Calculated properties

compound & space group & system & method & remark & result \\
\hline
Ag$_2$ZnIn$_2$S$_5$ & #20 & (401) surface plane & r2SCAN+rVV10 & - & specific surface energy 0.6 J/m^2 \\
MgZnSn$_2$As$_4$ & #82 & substitutional Ir on the Sn site & the study of a defect (r2SCAN+rVV10, along one configuration coordinate) & - & defect luminescence FWHM at room temperature 0.21 eV; Huang–Rhys parameter S of the defect center 8.2 \\
Ba$_2$Si$_5$N$_8$ & #31 & - & G0W0 with the Bethe-Salpeter equation (from r2SCAN) & - & calculated exciton binding energy included in the optical gap 0.46 eV \\
V$_5$Au & #65 & - & r2SCAN & - & net spin moment 0.0 μB/atom \\
Fe3Pd2 & I4/mmm & - & r2SCAN & - & net spin moment 2.0 μB/atom \\
Hg$_2$ZnTe$_3$ & #9 & - & r2SCAN+rVV10 & - & fraction of the Wulff shape covered by the predominant {hkl} family 33 %; sphericity (Wulff construction) 0.90 \\
Sc$_5$GeS$_5$ & #12 & - & r2SCAN, Reuss's bound at 300 K & - & r2SCAN Reuss-averaged bulk modulus at room temperature 79.4 GPa \\
La$_5$Ge$_4$ & #62 & - & r2SCAN+rVV10 & - & net spin moment 0.1 μB/atom \\
AuAl & #62 & - & r2SCAN & - & minimum site-exchange energy of two unlike atoms 1.50 eV \\
SrTi$_2$Nb$_2$O$_6$ & #123 & - & r2SCAN+U & the crystal is unstable & decomposition energy per O$_2$ released 8.43 eV per molecule \\
Nd$_{11}$Ir$_4$In$_9$ & #65 & - & r2SCAN & - & volume per atom 26 Å^3/atom \\
CrB-type ZrPd & - & (001) surface plane & r2SCAN & - & workfunction 3.9 eV \\
Gd$_2$Ru$_3$Al & #194 & - & r2SCAN & - & net spin moment 2.0 μB/atom \\
Cu16Cd7ZnO32 & I-4 & - & PBEsol & - & volume per atom 10 Å^3/atom \\
NbVO$_5$ & #129 & - & an optimally tuned hybrid with spin-orbit coupling & - & calculated band-gap energy 3.4 eV \\
Al4Sb3N & P-43m & - & r2SCAN & - & minimum site-exchange energy of two unlike atoms 1.55 eV \\